Computed values

At the EAM (force field) level, tetragonal Pt3Ni2Au (P4/mmm) (pressurized to 7.5 GPa) (remark: without LO-TO splitting) shows a maximum zone-center phonon frequency (no LO-TO splitting) of 247 cm^-1.

At the PBEsol+DMFT level, rhombohedral Ti2N (R-3m) (using the Hf2N cell parameters) shows a calculated band-gap energy of 0.00 eV.